DFT results

Q: What does r2SCAN+rVV10 give for a surface O atom (bonded to Al, and to Si of the adsorbate; level with the adsorbate-free surface's top heavy atom) beside reacted SiH2Cl2 (split into ClH2Si (on O) and Cl (with no bond to the surface)) on AlN(0001), with OH on three in four of the top Al atoms and H2O on the rest (coverage 1.00 per nm²) (remark: the slab has an unscreened polarization field; the surface is metastable, as it has a lower form; other products may be lower)?
A: The d(O–Al) is 1.73 Å and the bond length between surface O and adsorbate Si is 1.60 Å.